Computed values

Crystal	Symmetry	Case	Functional	Remark	Energy of substitution [eV]
cubic Cl6Cs2Re	Fm-3m	point defect Se_Cl, substitution level 1/24	MACE-MPA-0 (machine-learned potential)	-	1.74
Ga3AlSb4	Pmm2	Sn substituting for Sb (next to 2 Al and 2 Ga), 1 in 16	DFT (PBEsol)	doubtful	0.65
hexagonal NW	P63/mmc	point defect Mn_W (site 1 of 2), substitution level 1/16	r2SCAN+rVV10	doubtful: it includes the strain energy of another functional's geometry	-0.74
trigonal Mo4S5Se3	P3m1	point defect Bi_Mo (site 1 of 4), substitution level 1/12	vdW-DF	doubtful: it includes the strain energy of another functional's geometry	5.04
Li2Ga2AlGe	P1	Zn substituting for Ga (site 3 of 4), 1 in 8	DFT (PBEsol)	-	0.34
low-temperature Al11Mn4	-	point defect Co_Mn (site 1 of 2), substitution level 1/8	DFT (PBE)	-	-0.44
tetragonal O2Rh	P42/mnm	point defect In_Rh, substitution level 1/8	r2SCAN meta-GGA	doubtful	-0.56
cubic Sb3Ti4	I-43d	point defect Sn_Sb, substitution level 1/12	DFT (PBEsol)	-	0.34
SnSi4C5	P3m1	In substituting for Sn, 1 in 4	DFT-LDA	doubtful	0.86
tetragonal Al2AsSb	P-4m2	point defect Se_As, substitution level 1/8	r2SCAN meta-GGA	doubtful: it includes the strain energy of another functional's geometry	0.66
orthorhombic AlN4Sc3	Cmmm	point defect C_N (next to 1 Al and 5 Sc), substitution level 1/16	r2SCAN meta-GGA	-	4.28
tetragonal BaCd11	I41/amd	point defect Hg_Cd (site 2 of 3), substitution level 1/22	r2SCAN meta-GGA	-	0.11
trigonal Si3Sn	P3m1	point defect Sb_Sn, substitution level 1/9	DFT-LDA	doubtful: it includes the strain energy of another functional's geometry	0.36
Al3GaO6	R3	Pb substituting for Al (site 2 of 3), 1 in 12	PET-OMat-S (machine-learned potential)	-	8.03
tetragonal CaPd5Se	P4/mmm	point defect In_Ca, substitution level 1/4	DFT (PBE)	doubtful: it includes the strain energy of another functional's geometry	0.45
2H-MoSe2	-	point defect Bi_Mo, substitution level 1/8	TPSS	doubtful: it includes the strain energy of another functional's geometry	5.02